Simulation summary

rock salt thallium iodide by rSCAN => shear modulus (Hill average) 6.41 GPa, Young's modulus (Hill average) 16.98 GPa, elastic constant C11 40.33 GPa, elastic constant C12 4.03 GPa, elastic constant C44 2.62 GPa
TiAlCu2 (#99) by EAM (force field) (remark: doubtful: it relaxed to a cell whose proportions differ from the given one's by over 8%) => shear modulus (Hill average) 25.43 GPa, Young's modulus (Hill average) 69.45 GPa, elastic constant C11 115.8 GPa, elastic constant C12 66.56 GPa, elastic constant C13 82.83 GPa, elastic constant C33 86.26 GPa
Na2PdC2 (#164) by PET-OMat-S+D3(BJ) (machine-learned potential) => shear modulus (Hill average) 20.93 GPa, Young's modulus (Hill average) 54.76 GPa, elastic constant C11 48.34 GPa, elastic constant C12 22.16 GPa, elastic constant C13 16.06 GPa, elastic constant C33 343.6 GPa
Co2PdNi (#187) by MACE-MPA-0 (machine-learned potential) => shear modulus (Hill average) 93.97 GPa, Young's modulus (Hill average) 244.4 GPa, elastic constant C11 338.5 GPa, elastic constant C12 161.6 GPa, elastic constant C13 116.7 GPa, elastic constant C33 371.7 GPa
ScBi3O6 (#146) by MACE-MPA-0+D3(BJ) (machine-learned potential) => shear modulus (Hill average) 25.14 GPa, Young's modulus (Hill average) 69.45 GPa, elastic constant C11 163.2 GPa, elastic constant C12 123.3 GPa, elastic constant C13 65.64 GPa, elastic constant C33 101.8 GPa
Pt7Sb (#225) by GGA-PBEsol => shear modulus (Hill average) 42.62 GPa, Young's modulus (Hill average) 121.0 GPa, elastic constant C11 295.3 GPa, elastic constant C12 231.2 GPa, elastic constant C44 51.60 GPa, Poisson's ratio (Hill average) 0.420
Sc4Al3N7 (#12) by PET-OMat-S (machine-learned potential) => shear modulus (Hill average) 150.2 GPa, Young's modulus (Hill average) 362.6 GPa, Poisson's ratio (Hill average) 0.207, longitudinal speed of sound in a polycrystal 9.917 km/s, transverse speed of sound in a polycrystal 6.030 km/s, elastic Debye temperature 911.6 K
Cd2SeTe (#160) by GGA-PBEsol => shear modulus (Hill average) 14.90 GPa, Young's modulus (Hill average) 40.40 GPa, energy relative to the P3m1 structure -2.33 meV/atom, Poisson's ratio (Hill average) 0.355, longitudinal speed of sound in a polycrystal 3.385 km/s
HfSi5N8 (#82) by GFN1-xTB (tight binding) (remark: doubtful: the cell is unstable against strain in DFT) => shear modulus (Hill average) 66.25 GPa, Young's modulus (Hill average) 178.0 GPa, elastic constant C11 252.6 GPa, elastic constant C12 170.4 GPa, elastic constant C13 152.8 GPa, elastic constant C33 246.6 GPa
AgCu2Sn (#6) by PET-MAD-S 1.6 (machine-learned potential) => shear modulus (Hill average) 29.28 GPa, Young's modulus (Hill average) 80.02 GPa, Poisson's ratio (Hill average) 0.367, longitudinal speed of sound in a polycrystal 3.860 km/s, transverse speed of sound in a polycrystal 1.771 km/s, elastic Debye temperature 237.1 K
rock-salt YBi (Fm-3m) by MACE-MPA-0 (machine-learned potential) => shear modulus (Hill average) 30.46 GPa, Young's modulus (Hill average) 76.38 GPa, elastic constant C11 121.0 GPa, elastic constant C12 17.02 GPa, elastic constant C44 20.98 GPa, Poisson's ratio (Hill average) 0.254
BaSrHf2O6 (#123) by GGA-PBE => shear modulus (Hill average) 98.54 GPa, Young's modulus (Hill average) 245.3 GPa, elastic constant C11 328.4 GPa, elastic constant C12 77.24 GPa, elastic constant C13 75.33 GPa
In2TeSe (#156) by MACE-MPA-0+D3(BJ) (machine-learned potential) => shear modulus (Hill average) 11.20 GPa, Young's modulus (Hill average) 28.80 GPa, elastic constant C11 49.31 GPa, elastic constant C12 18.92 GPa, elastic constant C13 10.36 GPa, elastic constant C33 31.54 GPa
Ge2Si (#63) by GGA-PBEsol => shear modulus (Hill average) 50.02 GPa, Young's modulus (Hill average) 121.8 GPa
RuCuAl2 (Cmme) by MACE-MPA-0 (machine-learned potential) => shear modulus (Hill average) 60.11 GPa, Young's modulus (Hill average) 160.5 GPa
SnSi7 (#215) by r²SCAN => shear modulus (Hill average) 60.18 GPa, Young's modulus (Hill average) 146.8 GPa, elastic constant C11 148.7 GPa, elastic constant C12 56.38 GPa, elastic constant C44 71.89 GPa
Ta2Nb4AsP5 (#44) by PET-MAD-S 1.6+D3(BJ) (machine-learned potential) => shear modulus (Hill average) 101.1 GPa, Young's modulus (Hill average) 253.2 GPa, Poisson's ratio (Hill average) 0.252, longitudinal speed of sound in a polycrystal 6.031 km/s, transverse speed of sound in a polycrystal 3.470 km/s, elastic Debye temperature 456.5 K
Zn2SnGeO6 (#146) by rigid-ion Morse (force field) => shear modulus (Hill average) 108.9 GPa, Young's modulus (Hill average) 278.4 GPa, elastic constant C11 362.1 GPa, elastic constant C12 133.1 GPa, elastic constant C13 133.6 GPa, elastic constant C33 363.9 GPa
CoPt2NiSi4 (#6) by MACE-MPA-0 (machine-learned potential) => shear modulus (Hill average) 80.80 GPa, Young's modulus (Hill average) 211.5 GPa, Poisson's ratio (Hill average) 0.309, longitudinal speed of sound in a polycrystal 5.546 km/s, transverse speed of sound in a polycrystal 2.917 km/s, elastic Debye temperature 407.3 K
face-centered cubic beryllium by PET-OMAD-S (machine-learned potential) => shear modulus (Hill average) 112.5 GPa, Young's modulus (Hill average) 263.6 GPa, energy relative to the hcp structure 50.24 meV/atom, Poisson's ratio (Hill average) 0.172, longitudinal speed of sound in a polycrystal 12.26 km/s, transverse speed of sound in a polycrystal 7.717 km/s; vs experiment: Be (P63/mmc): shear modulus = 150 GPa (polycrystal), Poisson's ratio = 0.05 (293 K), transverse speed of sound = 8.83 km/s (polycrystal, 300 K); Be (hcp, P63/mmc): Young's modulus = 290 GPa (298 K); Be (phase not stated): longitudinal speed of sound = 12890 m/s, or 12.89 km/s (isotropic, derived from tabulated elastic moduli)
GeSn2N4 (#122) by GGA-PBE => shear modulus (Hill average) 51.19 GPa, Young's modulus (Hill average) 128.0 GPa, elastic constant C11 113.7 GPa, elastic constant C12 88.04 GPa, elastic constant C13 55.86 GPa
Cd3ZnSe4 (#215) by DFT-LDA => shear modulus (Hill average) 17.55 GPa, Young's modulus (Hill average) 48.20 GPa, elastic constant C11 77.38 GPa, elastic constant C12 56.65 GPa, elastic constant C44 24.96 GPa
InGa2As3 (P63mc), on the lattice of InGa2Sb3 by GGA-PBE => shear modulus (Hill average) 21.59 GPa, Young's modulus (Hill average) 43.29 GPa, elastic constant C11 43.67 GPa, elastic constant C12 1.86 GPa, elastic constant C13 -2.55 GPa, elastic constant C33 49.76 GPa
AuAgSn8 (#21) by PET-OMat-S (machine-learned potential) => shear modulus (Hill average) 7.58 GPa, Young's modulus (Hill average) 21.63 GPa